compound  space group  case  method  remark  result
rhombohedral NaSr2RbCl6  R3, #146  -  GGA-PBEsol  -  Voigt–Reuss–Hill shear modulus 7.57 GPa; Hill Young's modulus E_H 20.36 GPa; C11 32.70 GPa; C12 18.81 GPa; C13 17.00 GPa
cubic Ta6SeS  Pm-3, #200  -  GGA-PBEsol  -  ΔE_f 0.0 eV per atom
CaS3  Aea2  -  r2SCAN+D3(BJ)-ATM  -  frequency of the lowest Γ-point optical mode (negative values denote imaginary frequencies) -48.12 1/cm
orthorhombic LiZrNO  Pmmn, #59  at the lattice parameters of LiTiNO  LDA+U  doubtful: a control may not isolate what it is meant to, or may not be quite as described  calculated band gap 0.6 eV
orthorhombic Ca2BiInS5  Cmc2_1, #36  -  GGA-PBEsol  -  harmonic average of the effective mass of holes over crystal directions 0.624 m_e; Voigt–Reuss–Hill shear modulus 22.91 GPa; Hill Young's modulus E_H 59.77 GPa; Hill-averaged Poisson ratio 0.304; speed of sound (longitudinal, polycrystalline) 4.211 km s⁻¹
tetragonal Pd2AgCu3  P4/mmm, #123  -  BEEF-vdW  -  volume 15 Å³/atom
orthorhombic Y2CoGe  Amm2, #38  -  GGA-PBEsol  -  frequency of the lowest Γ-point optical mode (negative values denote imaginary frequencies) 104.0 1/cm
cubic PbTaO3  Pm-3m, #221  -  GGA-PBEsol  without LO-TO splitting  top zone-centre optical mode 557 1/cm
tetragonal Ta2CoRu5  I4/mmm, #139  pressurized to 1.5 GPa  PBEsol+DMFT  -  largest screened d-shell local moment in the paramagnetic phase 0.337 μB; largest instantaneous d-electron local moment 1.540 μB; quasiparticle mass renormalisation 1.276
hexagonal MoAs  P-6m2, #187  -  r²SCAN  -  bulk modulus 197 GPa
triclinic K2SnSe3  P-1, #2  under biaxial strain of -1.5% in the (001) plane  HSE  -  calculated direct gap E_g,dir 2.644 eV
tetragonal Rb2GaF5  P4/mmm, #123  -  PBEsol+D3(BJ)  doubtful  harmonic average of the effective mass of holes over crystal directions 3.891 m_e
tetragonal BaCaCu  P4/nmm, #129  -  GGA-PBEsol  without LO-TO splitting  top zone-centre optical mode 178 1/cm
rhombohedral Ga2Al3N3P2  R3m, #160  pressurized to 2.5 GPa  GGA-PBEsol  -  D(E) averaged from about 0.2 eV below to about 0.2 eV above E_F 0.115 states/eV per atom
hexagonal Ru2Si  P-62m, #189  -  BEEF-vdW  -  ΔE_f -0.3 eV per atom
rhombohedral LuGa2AlO6  R-3, #148  -  GGA-PBEsol  without LO-TO splitting  top zone-centre optical mode 677 1/cm
rhombohedral PtNi2Si4  R-3m, #166  pressurized to 9 GPa  GFN1-xTB (tight binding)  -  volume 14 Å³/atom
RhCu2  C2/m  -  HSE  doubtful: it includes the strain energy of another functional's geometry  ΔE_f 0.1 eV per atom
NOF  P212121  at 4.5 GPa  DD-r2SCANH  doubtful: the cells may differ in a second way, such as a distortion that only some of them made, so their differences needn't come from the stated change  calculated direct gap E_g,dir 5.877 eV
monoclinic ZrW2S5Se  Cm, #8  pressurized to 6 GPa  rVV10  without LO-TO splitting  top zone-centre optical mode 420 1/cm
ScInN2  R-3m  at 3 GPa  mTASK  -  calculated direct gap E_g,dir 3.680 eV
trigonal SrCaCu2As2  P-3m1, #164  -  WC  doubtful: the gap is so narrow that the bands may be crossed or inverted  calculated direct gap E_g,dir 0.553 eV
orthorhombic ScGe2  Cmcm, #63  +1.2% axial strain in the [001] direction  PBEsol+SOC  -  D(E) averaged from about 0.2 eV below to about 0.2 eV above E_F 0.406 states/eV per atom
hexagonal HfZnIn  P6_3/mmc, #194  -  r2SCAN-L  doubtful: it includes the strain energy of another functional's geometry  ΔE_f -0.1 eV per atom